Simulation summary

HSE06 on r2SCAN geometries gives a Zn atom (bonded to 4 O; 3.60 Å from the defect) at an O vacancy holding two H (charge 0; as two H on metals; the missing O was bonded to 2 Ga and 1 Zn; nearest metals Ga at 1.7 Å, Zn at 2.0 Å, Ga at 2.0 Å, Ga at 3.1 Å and In at 3.4 Å) in amorphous In-Ga-Zn oxide (In:Ga:Zn = 1:3:2) (remark: such values missed their lab check; a learned potential made the glass) a quadrupole coupling C_Q of ⁶⁷Zn of 24.5 MHz.
HSE06 on r2SCAN geometries predicts that a Zn atom (bonded to 4 O; 2.34 Å from the defect) at interstitial H (charge +1; as a hydroxyl; nearest metals Zn at 2.3 Å, In at 2.6 Å, In at 2.7 Å, In at 2.9 Å and In at 2.9 Å) in amorphous In-Ga-Zn oxide (In:Ga:Zn = 2:1:1) (remark: such values missed their lab check; a learned potential made the glass) has a quadrupole coupling C_Q of ⁶⁷Zn of -18.0 MHz.